Simulation summary

* W on Ga's site with added H near the interface of amorphous SiO2 on β-Ga2O3(-201), distance into β-Ga₂O₃ from interface 1: 2.6 Å: HISS (remark: one site in one model; shallow levels aren't counted; includes a wider rearrangement of the stack; its depth differs with its charge) stable charge with the Fermi level at the VBM of β-Ga2O3 4 e, stable charge with the Fermi level at the CBM of β-Ga2O3 0.00 e
* O vacancy near the SiO₂/polar-GaN interfaces, 2.8 Å into the amorphous SiO2 from interface 2, the N face, (000-1), of GaN against SiO2, total charge 0, reaction: Si-Si + H2 → Si-H + H-Si: HSE06 hybrid DFT (remark: one path at one site in one model; not checked against measurements) energy of the initial state relative to the neutral site alone and H2 in the gas 0.05 eV, energy of the transition state relative to the neutral site alone and H2 in the gas 1.15 eV, energy of the final state relative to the neutral site alone and H2 in the gas -1.71 eV
* Ta₂O₅ (amorphous), one Kr atom, at one cell's bottleneck, in a ring of 6 Ta and 6 O atoms, centred 1.67 Å from the nearest atom of the undisturbed glass, closest contact Kr to O 2.55 Å: rev-vdW-DF2 on r2SCAN+rVV10 geometries (remark: not checked against measurements; a learned potential made the glass; bonds of the glass change; the energy may include a settling of the glass) barrier to permeation (highest point of the easiest path through the glass, relative to the free gas) 3.58 eV, barrier to diffusion (highest point of the easiest path through the glass, relative to the lowest site) 2.91 eV
* CH₃CH(CH₃)OH* dissociation to CH₃C(CH₃)OH* and H* on Ir(111) with 1.9 preadsorbed methylcyclopentadienyl groups per nm², slab area 1.61 × 10⁻¹⁴ cm² per cell: rev-vdW-DF2 (remark: this method missed its lab check on clean surfaces' barriers; any barrier to entering the layer is left out) energy of the transition state relative to the gas-phase reactant 0.09 eV
* monoclinic ZrO2 [P21/c], Y on Zr's site next to Y on Zr's site, charge -1, spin 1/2, about C1 symmetry, nucleus: Y with 7 O at 2.18 to 2.32 Å, part of the defect, 2.27 Å from the atom with the most spin: PBEsol on HSE06 geometries (remark: this charge is never the stable one; the isotropic part lacks core polarization) isotropic ⁸⁹Y hyperfine coupling a 3.57 MHz, axial ⁸⁹Y hyperfine coupling b (A∥ = a + 2b) -0.07 MHz
* an N dangling bond (backed by three Ga) with Se in place of the N near the interface of Al2O3 on GaN(0001), 1.2 Å into the GaN from interface 2, the N face, (000-1), of GaN against Al2O3: r2SCAN meta-GGA (remark: one site in one model; shallow levels aren't counted) stable charge across the gap of GaN 0.00 e
* α-Al₂O₃, carbon-carbon pair (C_O–C_O), charge -1, spin 1/2, about C1 symmetry, nucleus: Al with 5 O at 1.81 to 2.12 Å and 1 C at 1.99 Å, 1.99 Å from the atom with the most spin: r2SCAN on HSE06 geometries quadrupole coupling eQVzz/h of ²⁷Al -12.1 MHz, net spin on the atom (in its Voronoi cell) 0.012 electrons
* Au [Fm3̄m], N bound to a monovacancy, N coordination: 3 Au, incl. E_f(vacancy), N source: N₂ gas: r2SCAN+rVV10 on rescaled r2SCAN geometries (remark: not checked against measurements) solution energy (without zero-point energy) 4.18 eV, solution energy (with zero-point energy from r2SCAN) 4.17 eV
* pre-reaction complex of the gas-phase protolysis BBr₃ + HN(CH₃)₂ → BBr₂N(CH₃)₂ + HBr, multiplicity = 1: ωB97X-D3(BJ) H-Br distance (bond that the reaction forms) 2.92 Å, H-Br Mayer bond order (bond that the reaction forms) 0.00
* pristine C54 TiSi₂(001), Hf atom (bonded to 4 N, and to 2 Si of the surface) of intact adsorbed Hf(NEtMe)4, surface concentration Γ = 0.64 nm⁻²: RPBE ΔSCF on r2SCAN+rVV10 geometries (remark: its lab check passed, but had no case like this; the thin slab distorts; the surface is metastable, as it has a lower form; its calibration, in a metal, may not carry over; less sure for a transition metal in a compound) core-level Hf 4f7/2 binding energy (from the Fermi level, calibrated to one measured line) 15.53 eV
* hydroxylated m-HfO₂(1̄11) with 2.3 terminal and 2.3 bridging OH groups per nm², band of the Ta-O stretch of O bonded to Hf and Ta (one mode per cell) at the reacting site after the step O-H* + TaCl5 → O-TaCl4* + HCl, computational cell 1.3 nm² in area: r2SCAN+rVV10 (remark: not checked against measurements; the product may have lower forms) infrared intensity (per cell, field normal to the surface) 75 km/mol
* gaseous Nb(iPr)Cl4⁻, doublet, anion of: tetrachloro(isopropyl)niobium: ωB97X-D3(BJ) Nb-C distance (center to ligand) 2.143 Å, shortest Nb-Cl distance (center to ligand) 2.339 Å, longest Nb-Cl distance (center to ligand) 2.423 Å, smallest C-Nb-Cl angle 89 degrees, largest C-Nb-Cl angle 120 degrees, smallest Cl-Nb-Cl angle 90 degrees